Computed values

We ran vdW-DF-C09 on AuSnBi (110) in F-43m, #216 (12.1 Å film) and found that its vacuum work function is 4.19 eV.
We ran rev-vdW-DF2 on the (001) surface of ScTiP in P4/nmm (14.1 Å film) and found that its vacuum work function is 2.78 eV.
We ran r2SCAN on Ti3SnC (100) in P4/mbm, #127 (8.9 Å film) and found that its vacuum work function is 2.87 eV.
When a V_As^0 center in a sheet of AsP (32-atom cell) is calculated with r2SCAN (remark: doubtful: a missing or small moment may come from starting with too little spin, or none), the vacuum work function is 5.65 eV.
When Ti4Mo (010) in P21/m, #11 (8.7 Å film) is calculated with r2SCAN, the vacuum work function is 4.21 eV.
When the (110) surface of RuPd5GeSi2 in Amm2 (5.2 Å film) is calculated with PBEsol, the vacuum work function is 4.65 eV.
When the (11-20) surface of BaSrMgPd in R3m (4.6 Å film) is calculated with PBEsol, the vacuum work function is 2.52 eV.
When a (10-10) thin film of Hf2Ni4ZnGa (about 10 Å thick) is calculated with PBEsol, the vacuum work function is 3.92 eV.
We ran N12 on the (11-20) surface of PdCuSn2 in P-3m1 (6.1 Å film) and found that its vacuum work function is 3.82 eV.
When a (110)-oriented surface of tungsten mononitride (WN) in Pm-3m, #221 (9.6 Å film) is calculated with rMS-RPBEl, the vacuum work function is 3.38 eV. In the lab, WN (phase not stated) shows a work function of 5 eV (capacitor top electrode material).
We ran r2SCAN+rVV10 on MgTiCuIn (110) in P4mm, #99 (10.7 Å film) and found that its vacuum work function is 4.13 eV.
When Cu3Au-type Pt3Sn (111) (6.9 Å film) is calculated with mTASK, the vacuum work function is 4.77 eV.
We ran HISS on a (001)-oriented surface of hafnium monoboride (HfB) in Cmcm, #63 (8.0 Å film) and found that its vacuum work function is 3.36 eV.
When the (10-10) surface of BaLa2Se3 in P-3m1 (3.8 Å film) is calculated with r2SCAN+rVV10, the vacuum work function is 3.05 eV.
When HfZrCoSi2 (010) in C2/m, #12 (7.7 Å film) is calculated with r2SCAN, the vacuum work function is 4.30 eV.
When Ba3FeSb2O6 (10-10) in P-3m1, #164 (15.0 Å film) is calculated with r2SCAN (remark: not the ground state), the vacuum work function is 2.87 eV.